HSE06 predicts that La2BiAs (space group P4/mmm) (at 0.5 GPa) has a density of states N(E) averaged over approximately EF ± 0.2 eV of 0.054 states/eV per atom. rSCAN gives NbPt6Sn (space group P4/mmm) a density of states N(E) averaged over approximately EF ± 0.2 eV of 0.604 states/eV per atom. mBEEF predicts that Ga2Hf3 (space group P4/mbm) ((001) in-plane biaxial strain of +3%) has a density of states N(E) averaged over approximately EF ± 0.2 eV of 0.872 states/eV per atom and a mean in-plane stress σ∥ (positive = tensile) of 1.792 GPa. r2SCAN predicts that CrSn (space group P213) (remark: not the ground state) has a density of states N(E) averaged over approximately EF ± 0.2 eV of 0.748 states/eV per atom, a spin polarisation in the vicinity of the Fermi level of -27.31 % and a largest atomic spin magnetic moment of 3.584 μB. LDA predicts that TiC (space group P-6m2) (on the lattice of MoC) has a density of states N(E) averaged over approximately EF ± 0.2 eV of 0.221 states/eV per atom. LDA (VWN) predicts that VFe2 (space group Fd-3m) (remark: doubtful) has a density of states N(E) averaged over approximately EF ± 0.2 eV of 1.297 states/eV per atom, a spin polarisation in the vicinity of the Fermi level of 8.64 % and a largest atomic spin magnetic moment of 0.746 μB. BLYP gives PdPtNiTe6 (space group P312) a density of states N(E) averaged over approximately EF ± 0.2 eV of 0.458 states/eV per atom. r2SCAN gives BiCeTe (space group P4/nmm) a density of states N(E) averaged over approximately EF ± 0.2 eV of 1.741 states/eV per atom, a spin polarisation in the vicinity of the Fermi level of 95.94 % and a largest atomic spin magnetic moment of 0.945 μB. MS-PBEl predicts that Ag6Au2Bi (space group Immm) (remark: doubtful) has a density of states N(E) averaged over approximately EF ± 0.2 eV of 0.254 states/eV per atom. r2SCAN gives As4Co3La2Mn (space group P-4m2) (remark: doubtful) a density of states N(E) averaged over approximately EF ± 0.2 eV of 0.486 states/eV per atom. WC gives AgMg4Pd2Rh (space group R-3m) a density of states N(E) averaged over approximately EF ± 0.2 eV of 0.421 states/eV per atom. TM predicts that Mo3Pd (space group Pm-3n) (at the lattice parameters of Nb3Pd) has a density of states N(E) averaged over approximately EF ± 0.2 eV of 1.189 states/eV per atom. LDA predicts that Pt6TiY (space group P4/mmm) (+2.25% shear, axes [110] and [001]) has a density of states N(E) averaged over approximately EF ± 0.2 eV of 0.491 states/eV per atom. HISS predicts that Au2PdY4Zn (space group R-3m) (+1% uniaxial deformation along [11-20]) has a density of states N(E) averaged over approximately EF ± 0.2 eV of 0.418 states/eV per atom. HISS predicts that AuCu3-type Ir3U has a density of states N(E) averaged over approximately EF ± 0.2 eV of 0.674 states/eV per atom and an avg. Fermi velocity vF of 3.739 10⁵ m/s. r2SCAN gives C2MnW (space group P6_3/mmc) (remark: doubtful: a missing or small moment may come from starting with too little spin, or none) a density of states N(E) averaged over approximately EF ± 0.2 eV of 0.448 states/eV per atom, a G_Hill of 277.4 GPa, a VRH-averaged elastic modulus E of 665.8 GPa, an elastic tensor component C11 of 682.5 GPa, an elastic tensor component C12 of 168.2 GPa and an elastic tensor component C13 of 194.9 GPa. vdW-DF2 predicts that silver oxide (space group R-3m) ((0001) in-plane biaxial strain of +1.2%) has a density of states N(E) averaged over approximately EF ± 0.2 eV of 0.754 states/eV per atom, an energy relative to the unstrained structure of 0.274 meV atom⁻¹ and a mean in-plane stress σ∥ (positive = tensile) of 0.532 GPa. r²SCAN+rVV10 predicts that 3R-tantalum disulfide ((0001) in-plane biaxial strain of -0.5%) has a density of states N(E) averaged over approximately EF ± 0.2 eV of 0.733 states/eV per atom and an avg. Fermi velocity vF of 2.750 10⁵ m/s. AM05 predicts that Hf2Co2Pt (space group P4/mbm) has a density of states N(E) averaged over approximately EF ± 0.2 eV of 1.021 states/eV per atom, a spin polarisation in the vicinity of the Fermi level of 2.85 % and a largest atomic spin magnetic moment of 0.255 μB. LDA gives antiperovskite InNSc3 a density of states N(E) averaged over approximately EF ± 0.2 eV of 0.439 states/eV per atom. r²SCAN+SOC predicts that MgMnNb6 (space group Pm-3) (-2.4% uniaxial deformation along [111]) (remark: doubtful: the average over energy may be far from the value at the Fermi level itself, and can even change the other way) has a density of states N(E) averaged over approximately EF ± 0.2 eV of 0.703 states/eV per atom. r2SCAN predicts that W4Ru2CoCu (space group Amm2) (+1% uniaxial strain along [001]) has a density of states N(E) averaged over approximately EF ± 0.2 eV of 0.643 states/eV per atom and a uniaxial normal stress (compression negative) of 3.057 GPa. r2SCAN gives Ag2Ni (space group P-3m1) (at the lattice parameters of Pt2Ni) a density of states N(E) averaged over approximately EF ± 0.2 eV of 0.612 states/eV per atom and an avg. Fermi velocity vF of 4.886 10⁵ m/s. PBEsol predicts that BiIn4Se3 (space group I4/mmm) has a density of states N(E) averaged over approximately EF ± 0.2 eV of 0.367 states/eV per atom. HSE06 gives AuHfZn4 (space group P6/mmm) (-1.6% uniaxial deformation along [0001]) a density of states N(E) averaged over approximately EF ± 0.2 eV of 0.282 states/eV per atom. HSEsol predicts that NiCuAl (space group Imma) (remark: doubtful: the k-mesh, or the interpolation on it, may be too coarse) has a density of states N(E) averaged over approximately EF ± 0.2 eV of 0.374 states/eV per atom. mTASK predicts that UAs (space group P63/mmc) (started as wurtzite) has a density of states N(E) averaged over approximately EF ± 0.2 eV of 0.347 states/eV per atom, an avg. Fermi velocity vF of 2.229 10⁵ m/s, a spin polarisation in the vicinity of the Fermi level of 98.70 % and a largest atomic spin magnetic moment of 2.709 μB. In the lab, UAs (NaCl type, Fm-3m) shows an ordered moment of 2.24 μB (for U, type IA phase, just below the 63 K moment-jump transition, neutron diffraction). r2SCAN gives AuMgP (space group P6_3/mmc) (at p = 12 GPa) a density of states N(E) averaged over approximately EF ± 0.2 eV of 0.088 states/eV per atom. PBEsol predicts that Ge3Pb (space group P-4m2) ((110) in-plane biaxial strain of -0.5%) has a density of states N(E) averaged over approximately EF ± 0.2 eV of 0.117 states/eV per atom, an energy relative to the unstrained structure of 0.318 meV atom⁻¹ and a mean in-plane stress σ∥ (positive = tensile) of -0.383 GPa. HSE06 predicts that Co5Ta3 (space group Cmmm) (at p = 8 GPa) has a density of states N(E) averaged over approximately EF ± 0.2 eV of 0.337 states/eV per atom. PBEsol gives Cs3FO4 (space group I4/mmm) (at the lattice parameters of Rb3O4F) a density of states N(E) averaged over approximately EF ± 0.2 eV of 1.058 states/eV per atom. MN15-L predicts that CaGa2 (space group R-3m) has a density of states N(E) averaged over approximately EF ± 0.2 eV of 0.538 states/eV per atom and an avg. Fermi velocity vF of 6.721 10⁵ m/s.